r²SCAN gives tetragonal Pd2AuZn9 [P4/mmm, No. 123] a volume of 14 Å^3/atom. r²SCAN predicts that monoclinic SrReO4F [C2/m, No. 12] has a volume of 20 Å^3/atom. r²SCAN gives tetragonal Li3Pd4As [I4/mmm, No. 139] a volume of 13 Å^3/atom. r2SCAN+rVV10 gives monoclinic Fr6I5Br [C2/m, No. 12] a volume of 58 Å^3/atom. r²SCAN predicts that orthorhombic CaIrIn2Ga2 [Pmma, No. 51] has a volume of 21 Å^3/atom. r²SCAN predicts that tetragonal FeNi2Cu [P4/mmm, No. 123] has a volume of 11 Å^3/atom. r²SCAN predicts that tetragonal CaNiGa6 [P4/mmm, No. 123] has a volume of 18 Å^3/atom. r2SCAN+rVV10 gives monoclinic C12H10O12Pb3 [C2/c, No. 15] a volume of 10 Å^3/atom.